First-principles data

Crystal & Space group & Case & Functional & Average screening-induced shift of the carbon 1s level [eV] \\
\hline
Si$_{39}$C$_{41}$ & P$\bar{4}$, #81 & element: C & DFT (r2SCAN) & -0.17 \\